DFT results

YSi2NbO8 (#119) by DFT (PBEsol) → static refractive index n(0) averaged over directions 2.123, optical anisotropy Δn (ne − no) 0.090
Ba2LaPt3Sn3 (#155) by HSE06 hybrid DFT → average volume per atom 27.8 Å3/atom